crystal; space group; system; theory; result
rhombohedral InGa4P3As2; R3m, #160; +1% strain applied along the [11-20] axis; HSE; average Poisson strain -0.228 %
K3RbCl4F4; Amm2; -; MS0; energy of mixing ΔE_mix (reference states: RbClF and KClF, both in space group I4/mmm) 4.699 meV atom⁻¹